First-principles data

| compound | space group | theory | V_zz(Mg) [×10²¹ V/m²] | asymmetry parameter η of the Mg EFG tensor | magnitude of e²qQ/h at the Mg site [MHz] | highest NQR transition frequency for Mg [MHz] |
|---|---|---|---|---|---|---|
| Ce6PuMg2 | C2/m | r2SCAN | -0.20 | 0.95 | 0.975 | 0.260 |